Calculated properties

TASK predicts that oxygen vacancy near the a-La2O3/a-SiO2 interface (d = 0.8 Å from interface 2 into a-La2O3, first shell 3 La / 1 Si) (remark: one site in one model; shallow levels aren't counted; the defect moves or rebonds away from this site; a nearby site is lower; a lower state of another sort isn't counted; a lower structure may be missing) has an equilibrium charge state for E_F = E_VBM of a-La2O3 of 2 e and a stable charge state at the CBM of amorphous La2O3 of 0.00 e.
TASK gives an O vacancy near the interface of amorphous La2O3 on amorphous HfO2 (0.4 Å into the amorphous HfO2 from interface 2, at a site bonded to 3 Hf + 1 La) (remark: one site in one model; shallow levels aren't counted; a lower structure may be missing) an equilibrium charge state for E_F = E_VBM of a-La2O3 of 2 e and a stable charge state at the CBM of amorphous La2O3 of -2 e.